Computed values

Within r2SCAN+rVV10, ferroelastic Pb3P2O8 is found to have an effective mass of electrons in the layer plane of 0.78 m_0, an electron DOS mass mde of 1.6 m_0, an effective DOS Nc (T = 300 K) of 5.1e+19 cm⁻³, a ΔE to next CB of 0.04 eV, an effective hole mass of 2.2 m_0 and a hole mass mh along the layers of 2.1 m_0. Within r2SCAN+rVV10, monoclinic IrTl2Br2F4 (space group C2/m, no. 12) is found to have an effective mass of electrons in the layer plane of 12 m_0, an electron DOS mass mde of 8.9 m_0, an effective DOS Nc (T = 300 K) of 6.7e+20 cm⁻³, a ΔE to next CB (same spin) of 1.25 eV, an energy distance to the bottom of the conduction band of opposite spin of 0.95 eV and an effective hole mass of 1.6 m_0. Within r2SCAN+U+rVV10, monoclinic Mn5CuBr12 (space group C2/m, no. 12) is found to have an effective mass of electrons in the layer plane of 30 m_0, an electron DOS mass mde of 11 m_0, an effective DOS Nc (T = 300 K) of 8.5e+20 cm⁻³, a ΔE to next CB (same spin) of 3.09 eV, an effective hole mass of 5.9 m_0 and a hole mass mh along the layers of 4.6 m_0. monoclinic C2H7N4O5PZn (space group P21/c, no. 14) was studied in r2SCAN+rVV10, where its effective mass of electrons in the layer plane equals 5.0 m_0, its electron DOS mass mde equals 8.2 m_0, its effective DOS Nc (T = 300 K) equals 5.8e+20 cm⁻³, its ΔE to next CB equals 0.00 eV, its effective hole mass equals 33 m_0 and its hole mass mh along the layers equals 26 m_0. Within r2SCAN+U+rVV10, orthorhombic VIn2Cl5 (space group Imm2, no. 44) is found to have an effective mass of electrons in the layer plane of 12 m_0, an electron DOS mass mde of 8.3 m_0, an effective DOS Nc (T = 300 K) of 6e+20 cm⁻³, a ΔE to next CB (same spin) of 0.58 eV, an energy distance to the bottom of the conduction band of opposite spin of 1.18 eV and an effective hole mass of 1.1 m_0. monoclinic PaNdSe4 (space group C2/m, no. 12) was studied in r2SCAN+rVV10, where its effective mass of electrons in the layer plane equals 3.1 m_0, its electron DOS mass mde equals 9.3 m_0, its effective DOS Nc (T = 300 K) equals 7.1e+20 cm⁻³, its ΔE to next CB equals 0.01 eV, its effective hole mass equals 0.60 m_0 and its hole mass mh along the layers equals 0.52 m_0. orthorhombic Cr2S2ICl (space group Pmm2, no. 25) was studied in r2SCAN+rVV10, where its effective mass of electrons in the layer plane equals 0.44 m_0, its electron DOS mass mde equals 3.2 m_0, its effective DOS Nc (T = 300 K) equals 1.4e+20 cm⁻³, its ΔE to next CB (same spin) equals 0.02 eV, its energy distance to the bottom of the conduction band of opposite spin equals 1.04 eV and its effective hole mass equals 1.2 m_0. triclinic HgB4O6F2 (space group P-1, no. 2) was studied in r2SCAN, where its effective mass of electrons in the layer plane equals 0.95 m_0, its electron DOS mass mde equals 1.1 m_0, its effective DOS Nc (T = 300 K) equals 2.9e+19 cm⁻³, its ΔE to next CB equals 0.35 eV, its effective hole mass equals 5.2 m_0 and its hole mass mh along the layers equals 4.0 m_0. monoclinic DyBr3 (space group C2/m, no. 12) was studied in r2SCAN+rVV10, where its effective mass of electrons in the layer plane equals 0.93 m_0, its electron DOS mass mde equals 1.3 m_0, its effective DOS Nc (T = 300 K) equals 3.6e+19 cm⁻³, its ΔE to next CB equals 0.20 eV, its effective hole mass equals 1.7 m_0 and its hole mass mh along the layers equals 4.2 m_0. monoclinic HfSe2S (space group P21/m, no. 11) was studied in r2SCAN+rVV10, where its effective mass of electrons in the layer plane equals 0.21 m_0, its electron DOS mass mde equals 1.5 m_0, its effective DOS Nc (T = 300 K) equals 4.5e+19 cm⁻³, its ΔE to next CB equals 0.14 eV, its effective hole mass equals 1.1 m_0 and its hole mass mh along the layers equals 0.73 m_0. monoclinic C9H8MnO6 (space group P21, no. 4) was studied in r2SCAN+rVV10, where its effective mass of electrons in the layer plane equals 5.4 m_0, its electron DOS mass mde equals 5.1 m_0, its effective DOS Nc (T = 300 K) equals 2.9e+20 cm⁻³, its ΔE to next CB (same spin) equals 0.00 eV, its hole DOS mass mdh equals 25 m_0 and its 300 K effective density of valence-band states NV equals 3.1e+21 cm⁻³. CaICl (space group C2/m) was studied in r2SCAN+rVV10, where its effective mass of electrons in the layer plane equals 0.87 m_0, its electron DOS mass mde equals 2.2 m_0, its effective DOS Nc (T = 300 K) equals 8.4e+19 cm⁻³, its ΔE to next CB equals 0.03 eV, its effective hole mass equals 1.4 m_0 and its hole mass mh along the layers equals 0.96 m_0. Pa2Br5 (space group P21/m) was studied in r2SCAN+rVV10, where its effective mass of electrons in the layer plane equals 13 m_0, its electron DOS mass mde equals 14 m_0, its effective DOS Nc (T = 300 K) equals 1.3e+21 cm⁻³, its ΔE to next CB (same spin) equals 0.00 eV, its effective hole mass equals 7.5 m_0 and its hole mass mh along the layers equals 5.8 m_0. Within r2SCAN+rVV10, ThI2Cl2 (space group C2/m) is found to have an effective mass of electrons in the layer plane of 5.7 m_0, an electron DOS mass mde of 5.1 m_0, an effective DOS Nc (T = 300 K) of 2.9e+20 cm⁻³, a ΔE to next CB of 0.17 eV, an effective hole mass of 2.3 m_0 and a hole mass mh along the layers of 1.9 m_0. Within r2SCAN+rVV10, monoclinic Ga2Cd3Cl8 (space group C2/m, no. 12) is found to have an effective mass of electrons in the layer plane of 0.62 m_0, an electron DOS mass mde of 0.70 m_0, an effective DOS Nc (T = 300 K) of 1.5e+19 cm⁻³, a ΔE to next CB of 0.51 eV, an effective hole mass of 1.8 m_0 and a hole mass mh along the layers of 2.1 m_0. monoclinic AuAsSe (space group P21/c, no. 14) was studied in r2SCAN+rVV10, where its effective mass of electrons in the layer plane equals 0.28 m_0, its electron DOS mass mde equals 0.55 m_0, its effective DOS Nc (T = 300 K) equals 1e+19 cm⁻³, its ΔE to next CB equals 0.34 eV, its effective hole mass equals 0.82 m_0 and its hole mass mh along the layers equals 0.79 m_0.